DFT results

formula & symmetry & case & method & remark & result \\
\hline
tetragonal Zn2Pb2SeTe3 & P-4m2 & keeping the Cd2Zn2SeTe3 lattice & GW (G0W0@HSE06) & - & computed minimum direct band gap 1.228 eV; median optical transition energy 4.720 eV \\
Rb2PbSe2 & Ibam & on the lattice of Rb2PbTe2 & AK13 & doubtful & effective mass of electrons 3.12 m0 \\